First-principles data

Calculations on the H-P pair (interstitial H and P on Mo's site) in Mo in Im-3m (108-site supercell) with r2SCAN (remark: not checked against measurements; may not be converged with the k-mesh; only an order of magnitude, with no vibrational entropy) yield a log10 of the equilibrium association constant K = [XY]/([X][Y]) in dilute solution at 100 °C (pair and free-solute concentrations per host atom) of 1.8 and a log10 of the equilibrium association constant K = [XY]/([X][Y]) in dilute solution at 400 °C (pair and free-solute concentrations per host atom) of 1.6.

Calculations on a pair of substitutional Mn and Cl atoms on the Cu sublattice of Cu in Fm-3m (periodic simulation cell of 108 sites) with r2SCAN (remark: not checked against measurements; only an order of magnitude, with no vibrational entropy) yield a log10 of the equilibrium association constant K = [XY]/([X][Y]) in dilute solution at 100 °C (pair and free-solute concentrations per host atom) of 2.3 and a log10 of the equilibrium association constant K = [XY]/([X][Y]) in dilute solution at 400 °C (pair and free-solute concentrations per host atom) of 2.0.